When tetragonal Cu3HgZn2GaSiTe8 (P-4) (ion: Cu, by: vacancy, directions: 1) is calculated with HSE06 (on a learned potential's structures, which DFT didn't relax again where its forces were small, with any size correction from that potential's own relaxations, and in HSE06's lattice), the migration barrier for Cu by vacancies along the easiest path, by HSE06 is 0.71 eV.